First-principles data

With OFR2, we obtain for TiPdNiGa (F-43m) (cell parameters taken from TiPdNiAl) a DOS within ~0.2 eV of E_F of 0.811 states/eV per atom, an average Fermi velocity of 3.089 10⁵ m/s and a largest on-site spin moment of 0.000 μ_B.

With LDA (VWN), we obtain for ScAgCuCd (F-43m) a DOS within ~0.2 eV of E_F of 0.645 states/eV per atom and an average Fermi velocity of 4.989 10⁵ m/s.

Calculations on Cr3Si-type Nb3Si with LDA+SOC yield a DOS within ~0.2 eV of E_F of 1.374 states/eV per atom.

Calculations on AlMo4 (I4/m) with DFT-HSE06 yield a DOS within ~0.2 eV of E_F of 0.425 states/eV per atom, a Hill-averaged shear modulus G_H of 126.5 GPa, a Young's modulus (Voigt–Reuss–Hill average) of 323.8 GPa, an elastic modulus C11 of 412.2 GPa, an elastic modulus C12 of 146.4 GPa and an elastic modulus C13 of 166.6 GPa.

Calculations on BaCu2As2 (P4/nmm) with DFT (LDA) yield a DOS within ~0.2 eV of E_F of 0.371 states/eV per atom.

With DFT-HSE06, we obtain for Ta3Nb5Au2 (Amm2) (at 2 GPa) a DOS within ~0.2 eV of E_F of 0.698 states/eV per atom.

With DFT-HSE06, we obtain for TaRuAgCu (Pmmm) a DOS within ~0.2 eV of E_F of 0.573 states/eV per atom and an average Fermi velocity of 4.030 10⁵ m/s.

With DFT-HSE06, we obtain for ZrIr2Ni (P4/mmm) a DOS within ~0.2 eV of E_F of 0.516 states/eV per atom, an average Fermi velocity of 5.064 10⁵ m/s, a Hill-averaged shear modulus G_H of 139.1 GPa, a Young's modulus (Voigt–Reuss–Hill average) of 353.6 GPa, an elastic modulus C11 of 400.9 GPa and an elastic modulus C12 of 172.0 GPa.

Calculations on ordered Ga0.5Al1.5NAs (Cmm2) with DFT-HSE06 yield a DOS within ~0.2 eV of E_F of 0.082 states/eV per atom.

Calculations on gray As (R-3m) (-3% uniaxial strain along [11-20], other dimensions held) with r²SCAN+D3(BJ) yield a DOS within ~0.2 eV of E_F of 0.102 states/eV per atom, a strain energy per atom of 9.512 meV/atom and a stress along the uniaxial loading direction (positive for tension) of -4.774 GPa.

With PBEsol+SOC, we obtain for Ba2Bi3 (Immm) a DOS within ~0.2 eV of E_F of 0.467 states/eV per atom.

Calculations on TaB (Cmcm) with r²SCAN+D3(BJ) yield a DOS within ~0.2 eV of E_F of 0.199 states/eV per atom, an average Fermi velocity of 6.829 10⁵ m/s, a direction-averaged ω_p of 5.170 eV and an orientation-averaged ρλ product of 14.45 10⁻¹⁶ Ω m².

Calculations on YPd6Si (P4/mmm) with optB88-vdW yield a DOS within ~0.2 eV of E_F of 0.400 states/eV per atom.

Calculations on Cu3Au-type VIr3 (uniaxial strain ε = +1.5% along [001]) with DFT-HSE06 yield a DOS within ~0.2 eV of E_F of 0.347 states/eV per atom, an average Fermi velocity of 6.492 10⁵ m/s, a strain energy per atom of 4.475 meV/atom and a stress along the uniaxial loading direction (positive for tension) of 7.081 GPa.

Calculations on Sc2ZnAl (P4/mmm) ((110) in-plane biaxial strain of +2%) with DFT (LDA) yield a DOS within ~0.2 eV of E_F of 0.683 states/eV per atom and an average Fermi velocity of 3.317 10⁵ m/s.

Calculations on Co6SiGe2 (P-62m) with HSE12 yield a DOS within ~0.2 eV of E_F of 0.242 states/eV per atom, a spin polarization around the Fermi energy of -6.89 % and a largest on-site spin moment of 2.286 μ_B.